Simulation summary

trigonal Al₂TeSe [P3m1, no. 156]
functional: DFT-LDA
directionally averaged hole effective mass (harmonic mean): 0.298 m_0

orthorhombic GeTeO₄ [Cmmm, no. 65]
functional: GGA-PBEsol
directionally averaged hole effective mass (harmonic mean): 0.554 m_0

InGaSSe, sheet, +0.5% biaxial strain in its plane
functional: r²SCAN
directionally averaged hole effective mass (harmonic mean): 0.316 m_0
total energy per atom referenced to zero strain: 0.364 meV per atom
mean normal membrane stress (tension positive): 0.440 N/m

monoclinic GeZn₂O₃ [C2, no. 5]
functional: GGA-PBE
directionally averaged hole effective mass (harmonic mean): 1.814 m_0

trigonal selenium, +1.6% biaxial strain in the (0001) plane
functional: PBE+D3(BJ)
directionally averaged hole effective mass (harmonic mean): 0.260 m_0
total energy per atom referenced to zero strain: 0.943 meV per atom
average in-plane stress (tensile positive): 0.434 GPa
experiment: unstrained Se (trigonal, P3121): hole mass = 1.4 m_e (density-of-states)

Ge2SeTe [Pmn21], +3.38% shear strain between [001] and [010]
functional: rev-vdW-DF2
remark: doubtful: the gap is so narrow that the bands may be inverted
directionally averaged hole effective mass (harmonic mean): 0.182 m_0

trigonal Tl₄TiSnF₁₂ [P-3m1, no. 164]
functional: DFT-LDA
directionally averaged hole effective mass (harmonic mean): 1.435 m_0

trigonal Ba₂SrSi₆N₂O₁₂ [P3, no. 143], at 6 GPa
functional: GLLB-SC
directionally averaged hole effective mass (harmonic mean): 2.414 m_0

La2O2Se [P-3m1], -0.5% biaxial strain in the (10-10) plane
functional: r²SCAN
directionally averaged hole effective mass (harmonic mean): 1.023 m_0
total energy per atom referenced to zero strain: 0.671 meV per atom
average in-plane stress (tensile positive): -0.834 GPa

CdSn₃O₄, two-dimensional (2D) nanosheet, +1% uniaxial strain in its plane, at right angles to a shortest lattice vector
functional: GGA-PBEsol
remark: doubtful
directionally averaged hole effective mass (harmonic mean): 3.697 m_0

monoclinic Cd₂Bi₂S₄IBr [Cm, no. 8], +2.4% biaxial strain in the (001) plane
functional: GGA-PBEsol
directionally averaged hole effective mass (harmonic mean): 1.098 m_0
total energy per atom referenced to zero strain: 5.602 meV per atom
average in-plane stress (tensile positive): 1.509 GPa

monoclinic HgZnGa₄S₈ [C2, no. 5], at 3 GPa
functional: revPBE
directionally averaged hole effective mass (harmonic mean): 0.450 m_0

monoclinic Sb₄S₃Se₃ [P2/m, no. 10]
functional: r²SCAN
remark: doubtful: the gap is so narrow that the bands may be inverted
directionally averaged hole effective mass (harmonic mean): 0.247 m_0

HfZrSnO6 [P3m1]
functional: GGA-PBEsol
directionally averaged hole effective mass (harmonic mean): 0.983 m_0

C-type lutetium pyrosilicate, +3% biaxial strain in the (001) plane
functional: GGA-PBE
directionally averaged hole effective mass (harmonic mean): 2.012 m_0
average in-plane stress (tensile positive): 6.244 GPa

AlInGa2S6 [R3], +3% uniaxial strain along [11-20]
functional: PBE+D3
directionally averaged hole effective mass (harmonic mean): 0.644 m_0
total energy per atom referenced to zero strain: 4.801 meV per atom
longitudinal stress in uniaxial tension (+) or compression (−): 2.626 GPa

rhombohedral LaLuAl₂O₆ [R32, no. 155]
functional: r²SCAN
remark: doubtful
directionally averaged hole effective mass (harmonic mean): 0.975 m_0

Al3SbAs2 [I-4m2]
functional: GGA-PBEsol
directionally averaged hole effective mass (harmonic mean): 0.207 m_0
G_Hill: 34.90 GPa
Hill Young's modulus EH: 88.79 GPa
elastic stiffness coefficient c11: 118.8 GPa
elastic stiffness coefficient c12: 27.58 GPa

anatase TiO2 [I41/amd]
functional: GFN1-xTB (tight binding)
remark: doubtful
directionally averaged hole effective mass (harmonic mean): 1.204 m_0
experiment: hole mass = 0.8 m_e (anatase, 298 K)

orthorhombic Mg₄CdO₅ [Immm, no. 71], at 4 GPa
functional: GGA-PBEsol
directionally averaged hole effective mass (harmonic mean): 1.742 m_0

monoclinic SnSiO₄ [C2/m, no. 12], -2% biaxial strain in the (100) plane
functional: DFT-LDA
remark: doubtful
directionally averaged hole effective mass (harmonic mean): 2.578 m_0

CdZn2S3 [P3m1]
functional: GGA-PBE
directionally averaged hole effective mass (harmonic mean): 0.482 m_0

orthorhombic Sn₃GeO₈ [Pmmm, no. 47], +1.5% shear strain between [001] and [010]
functional: GGA-PBE
directionally averaged hole effective mass (harmonic mean): 1.812 m_0
total energy per atom referenced to zero strain: 0.316 meV per atom
shearing stress: 0.578 GPa

lead selenide, two-dimensional (2D) nanosheet, +2% biaxial strain in its plane
functional: GGA-PBEsol
directionally averaged hole effective mass (harmonic mean): 0.135 m_0
total energy per atom referenced to zero strain: 8.864 meV per atom
mean normal membrane stress (tension positive): 1.490 N/m

monoclinic InGaAl₂O₆ [Cm, no. 8], +1% biaxial strain in the (001) plane
functional: DFT-LDA
directionally averaged hole effective mass (harmonic mean): 0.961 m_0
total energy per atom referenced to zero strain: 0.772 meV per atom
average in-plane stress (tensile positive): 1.455 GPa

orthorhombic TiSO₅ [Pnma, no. 62], +1.6% biaxial strain in the (001) plane, other dimensions held
functional: r²SCAN
remark: doubtful
directionally averaged hole effective mass (harmonic mean): 1.696 m_0

cubic zinc oxide [F-43m, no. 216], +3% biaxial strain in the (111) plane
functional: DFT-LDA
directionally averaged hole effective mass (harmonic mean): 0.352 m_0
total energy per atom referenced to zero strain: 16.26 meV per atom
average in-plane stress (tensile positive): 7.491 GPa
experiment: unstrained ZnO (wurtzite, P63mc): hole mass = 0.59 m_e

orthorhombic ScInGaN₃ [Imm2, no. 44]
functional: optB88-vdW
directionally averaged hole effective mass (harmonic mean): 0.816 m_0
G_Hill: 51.30 GPa
Hill Young's modulus EH: 136.6 GPa
Poisson's ratio (Voigt–Reuss–Hill average): 0.331
longitudinal wave speed cL in a polycrystal: 6.210 km s⁻¹

spinel Y₂CaS₄
functional: GGA-PBE
remark: doubtful
directionally averaged hole effective mass (harmonic mean): 0.898 m_0

Ba2ZnN2 [I4/mmm], -2% biaxial strain in the (100) plane
functional: GGA-PBEsol
remark: doubtful: the gap is so narrow that the bands may be inverted
directionally averaged hole effective mass (harmonic mean): 0.684 m_0

orthorhombic arsenic pentoxide [Fdd2, no. 43], +2.4% biaxial strain in the (100) plane, other dimensions held
functional: GGA-PBEsol
remark: doubtful
directionally averaged hole effective mass (harmonic mean): 8.820 m_0

rhombohedral VAl₃O₆ [R3, no. 146]
functional: rSCAN
directionally averaged hole effective mass (harmonic mean): 5.518 m_0
maximum site-projected spin moment: 1.839 μB